First-principles data

1. film of SrZnO2 (100) on InGaN2 (010) [wurtzite (10-10)]: r²SCAN+rVV10 work per unit area to separate the interface into two free surfaces 1.92 J m-2, shortest interatomic distance across the interface 1.84 Å, interface dipole -0.87 eV
2. film of RuO2 (100) on GaBO3 (10-11): r²SCAN+rVV10 (remark: this method failed a lab check: work of separation) work per unit area to separate the interface into two free surfaces 1.08 J m-2
3. P63/mmc Pr(0001) on Pbcn AlTaO4(010): r²SCAN+rVV10 (remark: this method failed a lab check: work of separation) work per unit area to separate the interface into two free surfaces 1.78 J m-2
4. film of CdCN2 (01-12) on Na4OI2 (001): r²SCAN+rVV10 work per unit area to separate the interface into two free surfaces 0.33 J m-2, shortest interatomic distance across the interface 2.48 Å, interface dipole 0.14 eV
5. film of NbSe2 (0001) on trigonal La2O3 (0001): r²SCAN+rVV10 (remark: this method failed a lab check: work of separation) work per unit area to separate the interface into two free surfaces 0.40 J m-2
6. film of NdGa2 (10-12) on cubic SrZrO3 (100): r²SCAN+rVV10 (remark: this method failed a lab check: work of separation) work per unit area to separate the interface into two free surfaces 2.00 J m-2
7. film of MgS (100) on BaSrTi2O6 (110) [perovskite (100)]: r²SCAN+rVV10 work per unit area to separate the interface into two free surfaces 0.65 J m-2, shortest interatomic distance across the interface 2.17 Å, interface dipole 0.32 eV
8. film of ScPd3 (111) on BaPdS2 (110): r²SCAN+rVV10 (remark: this method failed a lab check: work of separation) work per unit area to separate the interface into two free surfaces 1.23 J m-2
9. film of BAs (110) on GaSb (110): r²SCAN+rVV10 work per unit area to separate the interface into two free surfaces 1.22 J m-2, shortest interatomic distance across the interface 2.17 Å, interface dipole 0.84 eV
10. Pnma Sb2S3(100) on P-4m2 InGaP2(100) [zincblende (110)]: r²SCAN+rVV10 work per unit area to separate the interface into two free surfaces 0.39 J m-2, shortest interatomic distance across the interface 2.73 Å, interface dipole -0.41 eV
11. film of Cu2ZnSiTe4 (001) on AlGaAs2 (100) [zincblende (110)]: r²SCAN+rVV10 work per unit area to separate the interface into two free surfaces 0.51 J m-2, shortest interatomic distance across the interface 2.32 Å, interface dipole 0.01 eV
12. film of BeP2 (11-1) on AgScO2 (11-20): r²SCAN+rVV10 work per unit area to separate the interface into two free surfaces 1.47 J m-2, shortest interatomic distance across the interface 1.54 Å, interface dipole 1.96 eV
13. Ni (001)/Ta-ended Ta2N (10−11) (ε-Fe2N type) interface: r²SCAN+rVV10 (remark: this method failed its lab check) reversible work per unit area to separate the interface into two free surfaces 5.21 J m-2, work of adhesion (limited to the metal's work of cohesion) 5.21 J m-2, contact angle θ 38 deg
14. film of cubic ZrO2 (110) on GeS (001): r²SCAN+rVV10 work per unit area to separate the interface into two free surfaces 1.02 J m-2, shortest interatomic distance across the interface 1.87 Å, interface dipole -0.52 eV
15. film of BAs (110) on InGaAs2 (112) [zincblende (110)]: r²SCAN+rVV10 work per unit area to separate the interface into two free surfaces 1.36 J m-2, shortest interatomic distance across the interface 2.06 Å, interface dipole 0.73 eV
16. film of AlInN2 (010) [wurtzite (10-10)] on SrCO3 (101): r²SCAN+rVV10 work per unit area to separate the interface into two free surfaces 0.85 J m-2, shortest interatomic distance across the interface 2.38 Å, interface dipole 0.85 eV
17. Os(0001) on Mo2N(100) (anti-anatase structure): r²SCAN+rVV10 reversible work per unit area to separate the interface into two free surfaces 4.44 J m-2, work of adhesion (limited to the metal's work of cohesion) 4.44 J m-2, contact angle θ 77 deg, vertical distance across the interface 2.24 Å
18. Fm-3m Ag(111) on P63/mmc Nb4AlC3(0001): r²SCAN+rVV10 work per unit area to separate the interface into two free surfaces 3.11 J m-2, shortest interatomic distance across the interface 2.75 Å, contact potential difference V_CPD 0.06 eV
19. P-421m AgYTe2(101) on P-3m1 Ge2Sb2Te5(0001): r²SCAN+rVV10 work per unit area to separate the interface into two free surfaces 0.30 J m-2, shortest interatomic distance across the interface 3.36 Å, interface dipole 0.30 eV
20. Sc (0001)/W-ended WC (0001) (tungsten carbide type) interface: r²SCAN+rVV10 (remark: this method failed its lab check) reversible work per unit area to separate the interface into two free surfaces 3.85 J m-2, work of adhesion (limited to the metal's work of cohesion) 3.00 J m-2, contact angle θ 0 deg
21. film of Ba2ZnSb2 (110) on trigonal La2O3 (0001): r²SCAN+rVV10 work per unit area to separate the interface into two free surfaces 0.52 J m-2, shortest interatomic distance across the interface 2.53 Å, interface dipole -0.58 eV
22. I-42d CdSnP2(110) on I-42d ZnSnP2(110): r²SCAN+rVV10 reversible work per unit area to separate the interface into two free surfaces 1.79 J m-2, shortest interatomic distance across the interface 2.37 Å, interface dipole -0.09 eV
23. R-3m Sb2Te2Se(0001) on I4/mmm Sr4P2O(101): r²SCAN+rVV10 work per unit area to separate the interface into two free surfaces 0.61 J m-2, shortest interatomic distance across the interface 2.53 Å, interface dipole 1.67 eV
24. Fm-3m YSe(100) on F-43m ZnS(110): r²SCAN+rVV10 (remark: this method failed a lab check: work of separation) work per unit area to separate the interface into two free surfaces 0.80 J m-2
25. film of Ho2O3 (110) on rhombohedral LaAlO3 (11-20): r²SCAN+rVV10 work per unit area to separate the interface into two free surfaces 2.42 J m-2, shortest interatomic distance across the interface 1.87 Å, interface dipole -1.30 eV
26. film of AlInP2 (100) [zincblende (110)] on BeSe (100): r²SCAN+rVV10 work per unit area to separate the interface into two free surfaces 0.70 J m-2, shortest interatomic distance across the interface 2.07 Å, interface dipole -0.80 eV
27. Pnma Sr3GeO(100) on F-43m GaAs(110): r²SCAN+rVV10 work per unit area to separate the interface into two free surfaces 1.13 J m-2, shortest interatomic distance across the interface 2.31 Å, interface dipole -2.60 eV
28. Sb (0001)/Co-ended CoSi (111) (FeSi type) interface: r²SCAN+rVV10 reversible work per unit area to separate the interface into two free surfaces 0.96 J m-2, contact angle θ 0 deg, vertical distance across the interface 1.96 Å
29. film of WTe2 (001) on NbPd3 (101): r²SCAN+rVV10 work per unit area to separate the interface into two free surfaces 1.62 J m-2, shortest interatomic distance across the interface 2.54 Å, contact potential difference V_CPD 0.05 eV
30. film of ScGe2 (010) on Ca4Sb2O (001): r²SCAN+rVV10 (remark: this method failed a lab check: work of separation) work per unit area to separate the interface into two free surfaces 1.06 J m-2
31. Pnma LaYO3(100) on R3m GeTe(11-20): r²SCAN+rVV10 work per unit area to separate the interface into two free surfaces 1.17 J m-2, shortest interatomic distance across the interface 1.89 Å, interface dipole -1.80 eV
32. Pnma GaO2H(100) on P213 FeSi(100): r²SCAN+rVV10 work per unit area to separate the interface into two free surfaces 1.01 J m-2, shortest interatomic distance across the interface 1.95 Å, interface dipole -0.34 eV